r2SCAN+rVV10 with HSE06 band edges gives a film of I-42d magnesium germanium phosphide (001) on Pnnm osmium diantimonide (010) a hole barrier from MgGeP2 into OsSb2 of -0.0886 eV and an electron barrier from OsSb2 into MgGeP2 of 1.11 eV.
r2SCAN+rVV10 with HSE06 band edges gives P42/mnm Bi2MgO6(101) on P21/c TaON(100) a hole barrier from Bi2MgO6 into TaON of -0.903 eV and an electron barrier from TaON into Bi2MgO6 of -2.91 eV.